Simulation summary

trigonal In₂ZnLa₃ (101̄0) (No. 164) (d_slab = 14.1 Å) was studied in SCAN+rVV10 (remark: doubtful: it includes the strain energy of another functional's geometry), where its surface energy σ equals 1.0 J m-2.
The Ga(Al) defect (8-fold site) in rhombohedral Al₃Ni₄Hf (No. 166) (substituted fraction x = 1/12) was studied in SOGGA, where its near-Fermi-level density of states (DOS, window half-width ≈ 0.4 eV) equals 0.511 states/eV per atom.
Within rev-vdW-DF2, monoclinic Hf₄S₃Se₅ (No. 6) is found to have a theoretical largest spacing between adjacent energy levels near the Fermi level of 0.427 eV and a theoretical occupied-unoccupied gap of 0.427 eV.
The (11-20) surface of HgGa4P4Se (R3m) (3.9 Å film) was studied in HSE06, where its theoretical smallest direct gap equals 2.453 eV.
Within N12, an atomically thin sheet of trigonal ScSiTe₃ (No. 162) (number of layers: 1) is found to have an electron affinity χ of 4.5 eV.
Within HSE06, monoclinic TiHfSi₂O₈ (No. 8) is found to have a theoretical largest spacing between adjacent energy levels near the Fermi level of 4.310 eV and a theoretical occupied-unoccupied gap of 4.310 eV.
Within PBEsol, the As(Te) defect (site 4 of 5) in triclinic ZnHg₅SeTe₅ (No. 1) (substituted fraction x = 1/15) is found to have a theoretical occupied-unoccupied gap of 0.000 eV.
Within MACE-MPA-0 (machine-learned potential), tetragonal AuAgCo₄Zr₆ (No. 139) is found to have an enthalpy of formation of -0.3 eV/atom.
rhombohedral AuCa₂O₂Br (112̄0) (No. 166) (d_slab = 9.4 Å) was studied in r2SCAN, where its surface energy σ equals 0.8 J m-2.
tetragonal MgCa₄ (No. 114) was studied in PBEsol (remark: without LO-TO splitting), where its ω_max(Γ) equals 206 cm⁻¹.
monoclinic Hf₂Sc₃N₄ (001) (No. 12) (d_slab = 6.7 Å) was studied in r2SCAN, where its electron work function equals 3.7 eV.
Within HSE06, the Te(Sb) defect (site 4 of 4) in rhombohedral AlIn₃Sb₄ (No. 160) (substituted fraction x = 1/16) is found to have a theoretical largest spacing between adjacent energy levels near the Fermi level of 0.502 eV and a theoretical occupied-unoccupied gap of 0.000 eV.
Within LDA, the Zn(Al) defect (site 2 of 2) in rhombohedral AlInO₃ (No. 146) (substituted fraction x = 1/8) (remark: doubtful: it includes the strain energy of another functional's geometry) is found to have a substitution energy E_sub of 5.8 eV.
tetragonal Cu₅Ta (No. 123) was studied in HSE06 (remark: doubtful: it includes the strain energy of another functional's geometry), where its enthalpy of formation equals 0.1 eV/atom.
A (100) film of SrRhZn (about 9 Å thick (on the ordered crystal's own axes)) was studied in rVV10 (remark: doubtful), where its near-Fermi-level density of states (DOS, window half-width ≈ 0.2 eV) equals 0.429 states/eV per atom.
Within LDA, the (100) surface of Ag4TeO5 (I4/m) (12.4 Å film) is found to have an electron work function of 6.7 eV.